Computed values

Compound; Space group; Case; Method; Remark; Energy relative to the ordered R-3m structure [meV atom⁻¹]
Na2BrI; No. 166; P2/m order with 50% unlike pairs; LAK; doubtful: it includes the strain energy of another functional's geometry; 0.003
Hf3ZrS8; No. 12; -; rev-vdW-DF2; -; 0.007
ZrTi3S8; No. 12; -; HSE03; doubtful: it includes the strain energy of another functional's geometry; 0.042
InSbTe2; No. 123; -; DFT (PBEsol); -; 2.975
La2InTe; No. 74; -; SG4; doubtful: it includes the strain energy of another functional's geometry; 10.25
NaTbO2; No. 12; P2/m order with 50% unlike pairs; HSE06 hybrid DFT; doubtful: it includes the strain energy of another functional's geometry; 0.014
CdSn3Se4; No. 166; R3m order with 12% unlike pairs; MACE-MPA-0 (machine-learned potential); -; 0.513
Zr3TaSe8; P2/m; -; r²SCAN+rVV10; doubtful; 3.617
Au2SnSb; Fd-3m; -; MS-PBEl; doubtful: it includes the strain energy of another functional's geometry; 0.076
La2AsBi; No. 74; -; r2SCAN meta-GGA; -; 26.27
TiAg; No. 123; -; HSE12s; doubtful: it includes the strain energy of another functional's geometry; -53.19
Y5Ti3N8; No. 139; C2/m order with 58% unlike pairs; HSE06 hybrid DFT; doubtful: it includes the strain energy of another functional's geometry; 82.55